First-principles data

* Ga2 Ge1 Nd2 in Cmcm: DFT (r2SCAN) density ρ 7.09 g cm⁻³, decomposition energy (negative if stable) -1 meV atom⁻¹, DOS(E_F) 0.38 per eV per atom
* Hg3 Li4 Mg1 in Immm: DFT (r2SCAN) density ρ 7.42 g cm⁻³, decomposition energy (negative if stable) 26 meV atom⁻¹, DOS(E_F) 0.27 per eV per atom
* Au2 Pb2 Pd1 in R-3m: DFT (r2SCAN) density ρ 13.41 g cm⁻³, decomposition energy (negative if stable) 28 meV atom⁻¹, atomisation energy per atom 3.45 eV per atom, DOS(E_F) 0.38 per eV per atom
* Bi1 S4 Te1 in P2/m: rev-vdW-DF2 density ρ 5.22 g cm⁻³, decomposition energy (negative if stable) 136 meV atom⁻¹, DOS(E_F) 0.62 per eV per atom
* Au6 O1 Rb12 in R-3: r2SCAN+rVV10 density ρ 4.50 g cm⁻³, decomposition energy (negative if stable) 68 meV atom⁻¹, atomisation energy per atom 2.15 eV per atom, DOS(E_F) 0.67 per eV per atom
* orthorhombic platinum silicide in Pnma: DFT (r2SCAN) density ρ 12.29 g cm⁻³, decomposition energy (negative if stable) -33 meV atom⁻¹, atomisation energy per atom 5.85 eV per atom, DOS(E_F) 0.22 per eV per atom; vs measured: density 12.4 g/cm³ (MnP type)
* Fe3 Pd4 in C2/m: DFT (r2SCAN) density ρ 10.09 g cm⁻³, decomposition energy (negative if stable) 35 meV atom⁻¹, atomisation energy per atom 4.45 eV per atom, DOS(E_F) 0.53 per eV per atom
* scheelite-type sodium pertechnetate: DFT (r2SCAN) density ρ 3.76 g cm⁻³, decomposition energy (negative if stable) -142 meV atom⁻¹, atomisation energy per atom 4.88 eV per atom
* NiAs-type titanium monoantimonide: DFT (r2SCAN) density ρ 6.39 g cm⁻³, decomposition energy (negative if stable) -54 meV atom⁻¹, atomisation energy per atom 4.18 eV per atom, DOS(E_F) 0.77 per eV per atom
* Ni3 Sb1 in Pmmn: revTPSS density ρ 9.93 g cm⁻³, DOS(E_F) 0.71 per eV per atom
* Pb1 Pd3 in Pm-3m: DFT (r2SCAN) density ρ 12.96 g cm⁻³, decomposition energy (negative if stable) -64 meV atom⁻¹, atomisation energy per atom 4.10 eV per atom, DOS(E_F) 0.17 per eV per atom; vs measured: density 13.32 g/cm³ (synthetic)
* NaGe2N3 in Cmc21: DFT (r2SCAN) density ρ 4.78 g cm⁻³, decomposition energy (negative if stable) -124 meV atom⁻¹, atomisation energy per atom 4.21 eV per atom